| crystal | symmetry | system | theory | remark | result |
|---|---|---|---|---|---|
| vapor-phase conversion of WHBr₄ and SiH₄ into WH₂Br₃ and SiH₃Br by exchange of ligands | - | - | ωB97M-V//ωB97X-D3(BJ) (ωB97X-V for some structures) | not checked against measurements; strong spin-orbit coupling is left out | enthalpy barrier at 298 K with respect to the free reactants on the doublet potential energy surface 42.0 kJ mol⁻¹ |
| (2,4-dimethylpentadienyl)(ethylcyclopentadienyl)ruthenium adsorbed on bare RuO2(110) | - | coverage 0.85 per nm², intact | r2SCAN+rVV10 | partly dissociated, with a bond stretched by over 18%; the slab's magnetism is unchecked; the slab's magnetism is probably much exaggerated | slab deformation energy 0.71 eV; molecular deformation energy on adsorption 3.71 eV; interaction energy of the deformed adsorbate and surface -6.91 eV; nonlocal correlation contribution to the adsorption energy (dispersion) -1.04 eV |
| indium zinc oxide (amorphous, 1 In per 1 Zn) | - | O atom (neighbours Zn at 1.92 Å (which has 4 O), Zn at 2.07 Å (4 O), In at 2.11 Å (5 O), In at 2.43 Å (5 O); 2.37 Å from the defect) at interstitial H (charge -1; as H on metal; nearest metals In at 1.8 Å, In at 1.9 Å, Zn at 2.9 Å, Zn at 3.0 Å and Zn at 3.2 Å) | HSE06 on r2SCAN geometries | such values missed their lab check; a learned potential made the glass; usually not the lowest form at this charge | C_Q (e²qQ/h) of ¹⁷O 5.16 MHz; electric-field-gradient (EFG) asymmetry η 0.70 |
| transfer of one hydrogen atom from CH₃CH₂I* to the surface, leaving CH₂CH₂I*, on Ir(111) initially covered with 1.9 Cp rings/nm² | - | 1.61 nm² cell | rev-vdW-DF2 | this method missed its lab check on clean surfaces' barriers; the layer has a lower arrangement that the search missed; any barrier to entering the layer is left out; further bonds break past the saddle | transition-state energy referenced to the vapor-phase reactant -0.66 eV |
| surface reaction HCOOH(ad) → HCOO(ad) + H(ad) on ethylbenzene-modified Ru(101̄5) (1.8 molecules nm⁻²) | - | 1.69 nm² cell, PhEt: ethylbenzene | r2SCAN+rVV10//rev-vdW-DF2 | the same calculation in rev-vdW-DF2 missed its lab check on clean surfaces' barriers; any barrier to entering the layer is left out | transition-state energy referenced to the vapor-phase reactant -0.90 eV |
| HfZrO4 | Pc | F on O's site, on the O site with 1 Hf + 2 Zr neighbours at a mean 2.11 Å, net spin 0 μB at charge +1 and 1 μB at charge 0, in a metastable form at charge +1 | HSE06 + one-dimensional multiphonon theory | from an extrapolated curve; near or past the s-wave limit, so it only shows fast capture; such values missed their lab check badly, and real capture can be far faster | direct nonradiative multiphonon electron capture cross section at room temperature, initial charge state +1 4.3e-14 cm²; direct nonradiative multiphonon electron capture cross section at T = 150 K, initial charge state +1 5.7e-14 cm²; direct nonradiative multiphonon electron capture cross section at T = 450 K, initial charge state +1 3.9e-14 cm²; nonradiative electron capture coefficient at room temperature, direct multiphonon emission, for a center initially in charge state +1 3.7e-07 cm³/s; activation energy of the electron capture cross-section near 300 K, charge state +1 -0.01 eV |
| α-Ga₂O₃ (R-3c) containing 1.3×10²¹ cm⁻³ substitutional H on O sites (2.08% site fraction) | - | periodic array of neutral dopants, at the undoped r2SCAN lattice, no spin-orbit coupling | TASK on r2SCAN geometries | not checked against measurements | number of conduction-band electrons per donor 1 |
| α-AlF₃(011̄2), 5c site | - | reaction Al* + 3 F* + H2O(g) → Al vacancy + AlF2(OH)(g) + HF(g) at a top Al atom (originally bonded to 5 F), 1.92 nm² cell | rev-vdW-DF2//r2SCAN+rVV10 | r2SCAN+rVV10 missed its lab check on which materials etch | ΔE_rxn per atom removed (overall reaction) 5.20 eV |
| amorphous indium gallium zinc oxide with an atomic ratio of In:Ga:Zn = 1:1:4 | - | Zn atom (bonded to 3 O; to 4 O without the defect; 1.80 Å from the defect) at an O vacancy (charge 0; the missing O was bonded to 4 Zn; nearest metals Zn at 1.6 Å, Zn at 1.7 Å, Zn at 1.8 Å, Zn at 1.8 Å and Ga at 3.5 Å) | r²SCAN | such values missed their lab check; a learned potential made the glass | electric quadrupole interaction constant C_Q(⁶⁷Zn) 9.4 MHz; electric-field-gradient (EFG) asymmetry η 0.30 |
| wurtzite AlN | - | (Sc(Al)–Ti(Al)) defect complex, charge 0, spin 1/2, about Cs symmetry, nucleus: Sc with 4 N at 2.03 to 2.09 Å, part of the defect, 3.12 Å from the atom with the most spin | r2SCAN on HSE06 geometries | not checked against measurements | C_Q(⁴⁵Sc) -11.4 MHz |
| Al(CH₃)₃(ads) → Al(CH₃)₂(ads) + CH₃(ads) on Pt(111) | - | - | optB88-vdW//rev-vdW-DF2 | the same calculation in rev-vdW-DF2 missed its lab check; a reactant or product has no intact minimum; further bonds break past the saddle | transition-state energy referenced to the vapor-phase reactant -2.64 eV |
| Ga vacancy point defect near the junction of GaN(0001) and Al₀.₅Ga₀.₅N lattice-coherent with it in the plane | - | 6.2 Å into the GaN from interface 1, the Ga face, (0001), of GaN against Al0.5Ga0.5N, at a site bonded to 4 N | HSE | one site in one model; a metastable level; a broken-symmetry spin state; this method missed its lab check | ε(+1/0) − E_VBM, GaN 0.70 eV; E_c − E(+1/0), GaN 2.51 eV; ε(+1/0) − E_VBM, Al₀.₅Ga₀.₅N 1.17 eV; E_c − E(+1/0), Al₀.₅Ga₀.₅N 2.98 eV |
| germanium (100)-(2×1) whose dimers each hold one OH and one hydrogen, all OH on the same side of the row, after 2.3 OH per nm² are replaced by fluorine | - | reaction OH(surface) + 1/2 F2(g) → F(surface) + 1/2 O2(g) + 1/2 H2(g), 1.28 nm² cell | RPBE//r2SCAN+rVV10 | r2SCAN+rVV10 missed its lab check on metals | avg. reaction energy, zero to current coverage -0.65 eV |
| amorphous SiO₂ surface with 4.1 OH groups per nm² | - | band of the O-H stretch of weakly hydrogen-bonded OH bonded to Hf and Si (one mode per cell) at the reacting site before the step (O)2HfCl2* + H2O → (O)2HfCl(OH)* + HCl (earlier: HfCl4 binds at O-H and loses Cl as HCl, then the grafted group loses Cl as HCl to another O-H), 1.5 nm² cell | GGA-PBEsol | such values missed their lab check in r2SCAN+rVV10; one small patch, and a learned potential made the glass | ν̃_harm 3453 cm-1 |
| monoclinic (P21/c) HfO2 with Ce on 12.5% of the cation sites | - | clamped to the polar phase's (001) plane at -2% biaxial strain, in its own lowest orientation, one quasi-random Hf28Ce4O64 cell | GGA-PBEsol | not checked against measurements; the monoclinic phase is strongly distorted | smallest of the three pseudocubic lattice parameters 4.970 Å; intermediate edge length of the pseudocubic cell 5.160 Å; longest pseudocubic lattice parameter 5.441 Å |
| a shorted capacitor of polar (Pca21) Hf0.5Zr0.5O2 (001) between Ti-ended TiN(111) electrodes | - | 8 cation planes thick, ordered alloy, rock-salt TiN strained to fit the film, abrupt single-domain model, polarization counted from cubic fluorite, with Sc in place of all the outermost cations and 1/2 O removed for each outermost cation at its top interface | spin-polarized r2SCAN+rVV10 on geometries relaxed without spin | not checked against measurements | energy difference between polarization states (up minus down) -0.57 J/m^2 |
| reaction intermediate of NbI₅ + Al(CH₃)₂Cl → NbClI₄ + Al(CH₃)₂I (ligand exchange, gas phase) | - | singlet, with both the old and the new bonds | ωB97M-V//ωB97X-D3(BJ) | not checked against measurements | H(298 K) − ΣH(free reactants, 298 K) -80.5 kJ mol⁻¹ |
| rearranged form of amorphous HfO2 with F, then modified (added HF: 6.7 per nm²) | - | recoil ejection of HfF5 from the surface, kick along the outward normal to the group HfF5 as a whole with ligands that it shared with its neighbours, which has 2 Hf-F and 3 F-Hf bonds to the surface and whose Hf lies 1.62 Å below the highest atom, 1.19 nm² cell at 0 K, one trajectory after a recoil of 12.83 eV | r2SCAN molecular dynamics | may be off, as the trajectory didn't conserve energy well; a learned potential made the glass | magnetization integrated over the atomic spheres of the HfF₅ at 17.8 fs 0.00 μB; magnetization integrated over the atomic spheres of the HfF₅ at 37.3 fs 0.00 μB; magnetization integrated over the atomic spheres of the HfF₅ at 58.3 fs 0.00 μB; magnetization integrated over the atomic spheres of the HfF₅ at 79.3 fs 0.00 μB; magnetization integrated over the atomic spheres of the HfF₅ at 101.8 fs 0.00 μB; magnetization integrated over the atomic spheres of the HfF₅ at 125.8 fs 0.00 μB |
| initially clean Si(111)-(2×2) adatom–rest-atom surface after adsorption of 15.6 F atoms per nm² | - | 1.53 nm² cell | RPBE//r2SCAN+rVV10 | a rebuilt layer, which a real surface needn't reach; r2SCAN+rVV10 missed its lab check on level shifts | ΔE_vac vs. the unmodified surface (referenced to the potential deep in the slab) 1.17 eV |
| silicon impurity at the Σ5 (210)[001] symmetric tilt boundary in fcc aluminum | - | substituting for Al, 5.61 solute atoms per nm² | LAK + Landauer transport | the same calculation in r2SCAN missed its lab check on pure metals' clean boundaries; the solute changed the boundary's structure; may not be converged | change in specific resistance relative to the clean grain boundary -0.007 fΩ m²; resistance-area product 0.443 fΩ m²; average reflection probability R 38.0 %; conductance per area from the Landauer formula 0.8581 ×10¹⁵ S/m² |
| product complex of the gas-phase protolysis TaCp(CO)4 + HCOOH → Ta(HCOO)(CO)4 + CpH | - | singlet | ωB97X-D3(BJ) | - | H-C internuclear distance for the bond formed in going from reactants to products 1.10 Å; Mayer bond order (MBO) of the H–C bond created during the reaction 0.93 |
| AlGa₃P₄ | P4̄3m | In(Al), an ordered alloy | r²SCAN | - | closest indium–phosphorus distance, charge state 0 2.49 Å; off-center distance of the In dopant, charge state 0 0.00 Å |
| bilayer of GaSe-type In2SeTe (Te-In-In-Se from the bottom) on GaSe-type In2SeTe (Se-In-In-Te from the bottom) in AbbA AbbA stacking | - | sites lettered from the bottom, anions in capitals | r2SCAN+rVV10 | not checked against measurements | E − E(AbbA BccB) 87.72 meV per unit cell; interlayer spacing d (between the facing atomic planes) 4.213 Å |
| indium gallium oxide (amorphous, 1 In per 2 Ga) | - | O atom (bonded to 2 In and 1 Ga; 2.95 Å from the defect) at an O vacancy (charge 0; the missing O was bonded to 1 In and 2 Ga; nearest metals Ga at 1.5 Å, In at 1.5 Å, Ga at 2.5 Å, Ga at 3.3 Å and In at 3.4 Å) | HSE06 on r2SCAN geometries | such values missed their lab check; a learned potential made the glass | C_Q (e²qQ/h) of ¹⁷O 5.64 MHz |